Simulation summary

r2SCAN+U predicts that Mn2O(AsO4) in C2/c has an energy of the lowest non-altermagnetic order relative to the lowest altermagnetic order of -0.1 meV per magnetic atom.

r2SCAN gives Fe2AsN in P4/mmm an energy of the lowest non-altermagnetic order relative to the lowest altermagnetic order of -113.2 meV per magnetic atom.

r2SCAN predicts that CaRuSiO5 in C2/c has an energy of the lowest non-altermagnetic order relative to the lowest altermagnetic order of -3.5 meV per magnetic atom.

r2SCAN+U predicts that vanadium dioxide (VO2) in Pmn21 has an energy of the lowest non-altermagnetic order relative to the lowest altermagnetic order of -29.3 meV per magnetic atom.

r2SCAN gives Mn2ZrO6 in P42/mnm an energy of the lowest non-altermagnetic order relative to the lowest altermagnetic order of -19.6 meV per magnetic atom.

r2SCAN gives Gd2TiO5 in Pnma an energy of the lowest non-altermagnetic order relative to the lowest altermagnetic order of -0.7 meV per magnetic atom.

r2SCAN+U gives SrCoO(AsO4) in C2/c an energy of the lowest non-altermagnetic order relative to the lowest altermagnetic order of -2.2 meV per magnetic atom.

r2SCAN+U+rVV10 predicts that Na2VI4 in I41/amd has an energy of the lowest non-altermagnetic order relative to the lowest altermagnetic order of 0.8 meV per magnetic atom, an average altermagnetic spin splitting of 0.032 eV and a largest altermagnetic band splitting of 0.16 eV.

r2SCAN+U gives Ni2PtO4 in P4122 an energy of the lowest non-altermagnetic order relative to the lowest altermagnetic order of -12.1 meV per magnetic atom.

r2SCAN gives Li2Mn4GeSbN2 in P4/mmm an energy of the lowest non-altermagnetic order relative to the lowest altermagnetic order of -2.5 meV per magnetic atom.

r2SCAN+U predicts that NiFeO2(OH)2 in Cc has an energy of the lowest non-altermagnetic order relative to the lowest altermagnetic order of -14.9 meV per magnetic atom.

r2SCAN predicts that Mn2RhO6 in P42/mnm has an energy of the lowest non-altermagnetic order relative to the lowest altermagnetic order of 12.3 meV per magnetic atom, an average altermagnetic spin splitting of 0.058 eV and a largest altermagnetic band splitting of 0.45 eV.

r2SCAN+U gives PdV4O9 in P4/n an energy of the lowest non-altermagnetic order relative to the lowest altermagnetic order of -1.0 meV per magnetic atom.

r2SCAN+U predicts that Cu4O2(SeO4)F2 in C2 has an energy of the lowest non-altermagnetic order relative to the lowest altermagnetic order of 1.4 meV per magnetic atom, an average altermagnetic spin splitting of 0.112 eV and a largest altermagnetic band splitting of 0.41 eV.

r2SCAN+U gives Cr2(OH)3Cl3 in Cm an energy of the lowest non-altermagnetic order relative to the lowest altermagnetic order of -6.9 meV per magnetic atom.

r2SCAN+U predicts that Fe12V5O26(PO4) in C2 has an energy of the lowest non-altermagnetic order relative to the lowest altermagnetic order of 8.7 meV per magnetic atom, an average altermagnetic spin splitting of 0.145 eV and a largest altermagnetic band splitting of 0.42 eV.

r2SCAN gives FeGaGe in Fddd an energy of the lowest non-altermagnetic order relative to the lowest altermagnetic order of -21.8 meV per magnetic atom.

r2SCAN predicts that Co2NiAl4 in I4/mmm has an energy of the lowest non-altermagnetic order relative to the lowest altermagnetic order of -4.5 meV per magnetic atom.

r2SCAN predicts that WTcO4 in I41md has an energy of the lowest non-altermagnetic order relative to the lowest altermagnetic order of -78.3 meV per magnetic atom.

r2SCAN+U predicts that Li2CrVO4 in P4122 has an energy of the lowest non-altermagnetic order relative to the lowest altermagnetic order of -11.8 meV per magnetic atom.

r2SCAN predicts that Gd2ZrO5 in Cmcm has an energy of the lowest non-altermagnetic order relative to the lowest altermagnetic order of -3.6 meV per magnetic atom.

r2SCAN+U gives iron(II) molybdate (FeMoO4) in P-1 an energy of the lowest non-altermagnetic order relative to the lowest altermagnetic order of -15.1 meV per magnetic atom.

r2SCAN+U gives MnScF6 in C2/c an energy of the lowest non-altermagnetic order relative to the lowest altermagnetic order of -7.0 meV per magnetic atom.

r2SCAN+U gives manganese molybdate (MnMoO4) in I41md an energy of the lowest non-altermagnetic order relative to the lowest altermagnetic order of -98.8 meV per magnetic atom.

r2SCAN+U predicts that SrV2O5 in Cccm has an energy of the lowest non-altermagnetic order relative to the lowest altermagnetic order of -2.2 meV per magnetic atom.

r2SCAN+U predicts that BaV10O17 in C2/c has an energy of the lowest non-altermagnetic order relative to the lowest altermagnetic order of -32.4 meV per magnetic atom.